Computed values

compound & system & theory & remark & result \\
\hline
glassy Ga2O3 & Ga atom (bonded to 4 O; 3.74 Å from the defect) at an O vacancy (charge +2; the missing O was bonded to 3 Ga; nearest metals Ga at 2.4 Å, Ga at 2.7 Å, Ga at 2.8 Å, Ga at 3.0 Å and Ga at 3.0 Å) & r2SCAN & not checked against measurements; a learned potential made the glass; without the cell's charged background, about 0.2 eV higher per unit of positive charge; with the core hole its sign may differ & Ga 1s binding energy shift in the initial-state approximation, relative to the Ga mean in the pristine film 0.04 eV; initial-state Ga 1s core-level binding energy shift relative to the same atom in the defect-free structure 0.38 eV \\
vacuum-separated ZrO2 (100) slab containing 8 cation planes and constructed from the tetragonal structure (space group P42/nmc) & indexed on a 3.6 × 3.6 × 5.2 Å cell, with 3 × (O added as a peroxide) on each face per 37 Å² cell & r²SCAN+rVV10 & not checked against measurements; it may have no barrier to the lower form; only metastable; the k-mesh can miss a band edge & ionisation energy on the higher-vacuum-level side 7.56 eV; ionization energy (IE) on the side with the lower vacuum energy 7.17 eV; higher-vacuum-level-side electron affinity 4.56 eV; EA (lower-vacuum-level face) 4.16 eV; calculated band gap (counting any surface states) 3.00 eV \\
the aqueous cleavage of the Si-C bond of Si(OH)2F-CH2SiH3 (a cluster model of SiC or SiCO) by F⁻ with NH4⁺ & 3 further explicit waters, etchant at 1 mol/L, its parts already together, associative path & ωB97M-V/C-PCM//B3LYP-D4 & this method missed its lab check; the change with temperature is unreliable & log10 of the Eyring rate constant per bond (s⁻¹) at 80 °C and 1 M preassociated etchant -10.1 \\
NiSi2 & open step along [11-2] on the (111) surface, fluorite structure, unreconstructed, terrace ending in a whole Si-Ni-Si layer, one layer high, from the vicinal (597) surface with terraces 13.3 Å wide, third lowest-energy edge termination in PBEsol at midway chemical potentials, whose least coordinated atom is Ni with 4 neighbours, with 1 fewer Si atom per period than the crystal and its terraces would have, mean over the Ni atoms with 7 neighbours within 2.80 Å & PBEsol & - & outward relaxation perpendicular to the vicinal surface relative to the bulk-terminated position -0.04 Å; average relative bond-length change Δd/d_bulk -0.9 %; occupied d-band center relative to the Fermi level -3.30 eV \\
a-InGaZnO (In:Ga:Zn = 1:1:4) & O atom (bonded to 1 Ga and 3 Zn at 1.87 to 2.10 Å), defect-free, quenched sample 5 & r²SCAN with semicore states & such values missed their lab check; a learned potential made the glass; the sign means little, as η is near 1 & C_Q(¹⁷O) -1.84 MHz \\
amorphous gallium-zinc oxide (1:1 Ga:Zn) & O atom (bonded to 1 Ga and 2 Zn; 3.15 Å from the defect) at an O vacancy holding two H (charge 0; as two H on metals; the missing O was bonded to 1 Ga and 2 Zn; nearest metals Ga at 1.8 Å, Zn at 2.0 Å, Zn at 2.1 Å, Zn at 2.8 Å and Zn at 3.7 Å) & r2SCAN & not checked against measurements; a learned potential made the glass; with the core hole its sign may differ & O 1s binding energy shift in the initial-state approximation, relative to the O mean in the pristine film -0.61 eV; initial-state O 1s core-level binding energy shift relative to the same atom in the defect-free structure 0.34 eV \\
interstitial H atom near the interface of a Si3N4 layer on Si(111) & 1.3 Å into the amorphous Si3N4 from interface 2, bonded to 1 N at charge +1, bonded to 1 N at charge -1 & r2SCAN & one site in one model; its rebonding leaves an atom further out short of a bond; the H stays a proton, with its electrons on the stack's own atoms; not converged with the cell's size; the same calculation in HSE06 missed its lab check & 0/-1 CTL with respect to the VBM of Si 0.73 eV \\
gaseous Se(NH2)(NEt2) & name: amido(diethylamido)selenium & binary-encounter-Bethe (BEB) theory on G0W0 levels//ωB97X-D3(BJ) & not checked against measurements & Maxwellian electron-impact ionization rate coefficient at Te = 2 eV 8.2e-16 m³/s; Maxwellian electron-impact ionization rate coefficient at Te = 3 eV 5.6e-15 m³/s; Maxwellian electron-impact ionization rate coefficient at Te = 5 eV 3.3e-14 m³/s; Maxwellian electron-impact ionization rate coefficient at Te = 10 eV 1.6e-13 m³/s \\